Computed values

CuPd2Sc in P4/mmm, No. 123, point defect Ag(Cu), 1 out of 8; r2SCAN; a-axis length 4.037 angstrom; length of lattice vector c 3.710 angstrom; average distance from the impurity site to the 12 nearest atoms 2.822 angstrom; volumetric strain based on volume per atom 1.126 %